We ran mBEEF on S_{Se}[0] in MoVS3Se (space group #25) (24-atom cell) and found that its density of states within about 0.4 eV of the Fermi level is 0.477 states/eV per atom.
We ran DFT-PBEsol on the (001) surface of Nb2Te (space group C2/m) (9.5 Å film) and found that its work function is 3.75 eV.
When the (111) surface of L12 YPd3 (space group Pm-3m) (11.7 Å film) is calculated with sX-LDA (remark: doubtful: it includes the strain energy of another functional's geometry), the surface energy is 1.49 J/m².
When Ge_{C} in MgSnC2O6 (space group #148) (1 in 14) is calculated with DFT (r2SCAN), the lattice constant a is 4.910 Å, the lattice constant c is 16.76 Å, the mean distance from the doped site to its 3 nearest neighbours is 1.798 Å and the change in volume per atom is 2.210 %.